At the HSE level, the neutral Au_i defect in Au2Mg2Ba (No. 139) (25-site supercell, all Δμ = 0 relative to the elemental phases) (remark: doubtful: it includes the strain energy of another functional's geometry) shows a defect formation enthalpy ΔHf of 0.78 eV.

At the HISS level, the (110) In5Y4Sr surface (No. 123) (slab thickness = 10.6 Å) shows a near-Fermi-level density of states (DOS, window half-width ≈ 0.2 eV) of 0.485 states/eV per atom.

According to LDA, the (110) surface of PtPdCu2 (Fm-3m) (10.5 Å film) (remark: doubtful) has a workfunction of 5.59 eV.

According to r2SCAN+rVV10, the neutral V_Nb defect in Ni4IrNb (No. 216) (24-site supercell, all Δμ = 0 relative to the elemental phases) has a defect formation enthalpy ΔHf of 5.15 eV.

At the r²SCAN level, the (110) AgMg2Ca3 surface (No. 123) (slab thickness = 7.9 Å) shows a surface energy of 0.64 J/m².

At the HISS level, a sheet of PtTeCl2 shows a theoretical widest gap in the density of states around EF of 2.676 eV and a theoretical HOMO-LUMO gap of 2.676 eV.

At the GGA-PBEsol level, the (10-11) Rh3Ti surface (No. 194) (slab thickness = 9.5 Å) shows a workfunction of 4.56 eV.

According to GGA-PBEsol, the (110) CoFeTaTi surface (No. 216) (slab thickness = 8.4 Å) has a near-Fermi-level density of states (DOS, window half-width ≈ 0.2 eV) of 0.822 states/eV per atom, a spin polarization ratio near the Fermi energy of 24.95 % and a maximum local spin moment of 0.852 μ_B.

At the r2SCAN+SOC level, the (010) YSbS3 surface (No. 11) (slab thickness = 6.1 Å) (remark: doubtful: it includes the strain energy of another functional's geometry) shows a surface energy of 0.61 J/m².

At the HSE level, a 2D sheet of AlGaSe3 shows an EA of 3.78 eV.

According to vdW-DF, the neutral N_i defect in MoW2N3 (No. 187) (24-site supercell, all Δμ = 0 relative to the elemental phases) (remark: doubtful: it includes the strain energy of another functional's geometry) has a defect formation enthalpy ΔHf of 4.10 eV.

According to LDA, Al2Zr6P (No. 157) has a near-Fermi-level density of states (DOS, window half-width ≈ 0.4 eV) of 1.043 states/eV per atom.

At the r²SCAN level, Al4GaFe7 (No. 164) shows a near-Fermi-level density of states (DOS, window half-width ≈ 0.4 eV) of 0.597 states/eV per atom, a spin polarization ratio near the Fermi energy of -39.02 % and a maximum local spin moment of 2.511 μ_B.

According to N12, Pb6S5 (No. 12) has a near-Fermi-level density of states (DOS, window half-width ≈ 0.4 eV) of 0.178 states/eV per atom.

According to GGA-PBEsol, AuLa3S6 (No. 2) has an E_f of -1.65 eV/atom.

At the r²SCAN level, a (0001)-oriented slab of NiLi2O2 (≈10-Å-thick layer) shows a maximum local spin moment of 1.621 μ_B.

At the AM05 level, the Pd_Ni defect in NiTi2 (No. 227) (substituted fraction x = 1/8) (remark: doubtful: it includes the strain energy of another functional's geometry) shows a ΔE_sub of -0.19 eV.

At the SCAN+rVV10 level, PtSbSe (No. 31) shows a near-Fermi-level density of states (DOS, window half-width ≈ 0.2 eV) of 0.486 states/eV per atom.

According to HSE, the (110) ordered InP0.5Sb0.5 surface (No. 122) (slab thickness = 6.6 Å) has a theoretical energy gap of 0.87 eV.

According to r²SCAN, the (100) surface of Cs3TaO4 (I-42m) (12.2 Å film) has a surface energy of 0.23 J/m².

According to r2SCAN+rVV10, the Zr_V defect (next to 1 Rh and 13 V) in RhV7 (No. 139) (substituted fraction x = 1/28) has a ΔE_sub of 1.54 eV.

According to HSE, the In_Sn defect in SnPb4S4Se (No. 5) (substituted fraction x = 1/5) has a theoretical HOMO-LUMO gap of 0.000 eV.

According to r²SCAN, a neutral In vacancy (site 6 of 6) in ZnIn6GeN8 (Pm) (32-atom cell) has a theoretical widest gap in the density of states around EF of 0.354 eV and a theoretical HOMO-LUMO gap of 0.354 eV.

At the r2SCAN+SOC level, the (010) AuPd5 surface (No. 12) (slab thickness = 8.3 Å) shows a workfunction of 4.65 eV.

At the r²SCAN level, the (11-20) surface of La5As4Bi (R-3m) (6.5 Å film) shows a near-Fermi-level density of states (DOS, window half-width ≈ 0.2 eV) of 0.494 states/eV per atom.

According to r2SCAN+SOC, the Mo_Nb defect in WC-type NbN (substituted fraction x = 1/18) (remark: doubtful: it includes the strain energy of another functional's geometry) has a ΔE_sub of 1.44 eV.

According to r2SCAN+D3(BJ)-ATM, MgCdSe2 (P-4m2) has a volume per atom of 27.2 Å^3/atom.

At the r2SCAN+SOC level, S substituting for C (site 2 of 2) in Ti3MoC3 (Cmcm) (1 in 12) shows a near-Fermi-level density of states (DOS, window half-width ≈ 0.4 eV) of 0.376 states/eV per atom.

At the LDA level, Sc3PdNi2 (P4/mmm) (remark: doubtful: it includes the strain energy of another functional's geometry) shows an E_f of -0.63 eV/atom.

At the GGA-PBEsol level, the (001) surface of YNi4As2 (P42/mnm) (9.3 Å film) shows a workfunction of 4.30 eV.

At the GGA-PBEsol level, Ba substituting for Sr (8-fold site) in Sr2B2S5 (P1) (1 in 8) shows a theoretical widest gap in the density of states around EF of 2.477 eV and a theoretical HOMO-LUMO gap of 2.477 eV.

At the r²SCAN level, the Sn_In defect in InZr3C (No. 63) (substituted fraction x = 1/6) shows a ΔE_sub of -0.62 eV.